{"formula": "Mg4Sc3Ag", "sg": "Im-3m", "xc": "r²SCAN-L", "remark": "doubtful: the cell and its end members may not have kept one structure", "enthalpy of mixing ΔH_mix from the Pm-3m end members MgSc and MgAg [meV/atom]": 56.79}
{"formula": "Mg2ScAg", "sg": "P4/mmm", "xc": "DFT-HSE06", "remark": "doubtful: it includes the strain energy of another functional's geometry", "enthalpy of mixing ΔH_mix from the Pm-3m end members MgSc and MgAg [meV/atom]": 37.98}